Calculated properties

| Formula | Case | Functional | Remark | Φ (with adsorbate) [eV] |
|---|---|---|---|---|
| W(110), with half a layer of O in threefold hollows (2×1) | adsorbed product of the step NH3 → NH2* + H* (NH3 dissociates at a bond to H), coverage 0.88 per nm² | r²SCAN on r²SCAN+rVV10 geometries | the product may have lower forms | 4.82 |
| bare Cu(111) | intact adsorbed 2,2,6,6-tetramethyl-3,5-heptanedione (enol), coverage 0.67 per nm² | r²SCAN on r²SCAN+rVV10 geometries | - | 3.79 |
| adsorbate-free Ta (110) facet | reacted BCl3 (split into BCl (on Ta) and 2 × Cl (on Ta)), coverage 0.81 per nm² | r²SCAN on r²SCAN+rVV10 geometries | other products may be lower | 4.84 |
| adsorbate-free Al (111) facet | reacted F2 (split into 2 × F (on Al)), coverage 0.91 per nm² | r²SCAN on r²SCAN+rVV10 geometries | other products may be lower | 4.93 |
| TiN(111), with a full layer of NH in the places of the next N | adsorbed product of the step N-H* + SiCl4 → N-SiCl3* + HCl, coverage 1.08 per nm² | r²SCAN on r²SCAN+rVV10 geometries | an idealized termination; the product may have lower forms | 3.73 |